Simulation summary

platinum monosulfide (PtS) in P4_2/m, no. 84, (001) facet, a half layer of Pt termination above 2 S / r2SCAN / surface energy: 1.38 J/m2
CoMoO6Se in P2_12_12, no. 18 / HSE06 / calculated layer band gap: 3.93 eV
monoclinic hafnium dioxide, interstitial N diffusion, q = +3 / RPA+ on r2SCAN's orbitals (remark: this method missed its lab check) / migration barrier (within the (1 0 0) plane): 1.68 eV
Cr5P3Zr in P2_1/m, no. 11, (001) facet, Cr termination above Cr and P and, on the other side, Zr termination above Cr / r2SCAN / mean surface energy: 1.81 J/m² / mean tensile surface stress averaged over directions: -0.6 N/m